{"formula": "cubic SrMgNiH4", "sg": "P213", "xc": "r2SCAN", "density-of-states mass of conduction electrons [m0]": 6.5, "effective density of states for electrons at T = 300 K [cm⁻³]": 4.2e+20, "splitting between the lowest and second-lowest conduction bands [eV]": 0.00, "effective mass (holes) [m0]": 2.3, "density-of-states mass md* for holes [m0]": 11, "hole effective density of states (Nv) at 300 K [cm⁻³]": 8.7e+20}
{"formula": "hexagonal Cs2RbBi", "sg": "P63/mmc", "xc": "r2SCAN+rVV10", "density-of-states mass of conduction electrons [m0]": 0.16, "effective density of states for electrons at T = 300 K [cm⁻³]": 1.5e+18, "splitting between the lowest and second-lowest conduction bands [eV]": 1.73, "effective mass (holes) [m0]": 1.6, "density-of-states mass md* for holes [m0]": 3.2, "hole effective density of states (Nv) at 300 K [cm⁻³]": 1.5e+20}
{"formula": "triclinic C12H16OSe2", "sg": "P-1", "xc": "r2SCAN+rVV10", "density-of-states mass of conduction electrons [m0]": 5.1, "effective density of states for electrons at T = 300 K [cm⁻³]": 2.9e+20, "splitting between the lowest and second-lowest conduction bands [eV]": 0.01, "effective mass (holes) [m0]": 5.3, "density-of-states mass md* for holes [m0]": 4.5, "hole effective density of states (Nv) at 300 K [cm⁻³]": 2.4e+20}
{"formula": "monoclinic CdRhF5", "sg": "C2/c", "xc": "r2SCAN", "density-of-states mass of conduction electrons [m0]": 3.8, "effective density of states for electrons at T = 300 K [cm⁻³]": 1.8e+20, "splitting between the lowest and second-lowest conduction bands [eV]": 0.44, "effective mass (holes) [m0]": 5.3, "density-of-states mass md* for holes [m0]": 13, "hole effective density of states (Nv) at 300 K [cm⁻³]": 1.1e+21}